| formula | functional | remark | energy of the substitutional C above the most stable state of C there [eV] | energy of the interstitial C above the most stable state of C there [eV] |
|---|---|---|---|---|
| C diffusion in Ir (bulk) | r²SCAN+rVV10 | the same calculation in r2SCAN missed its lab check | 0.72 | 0.00 |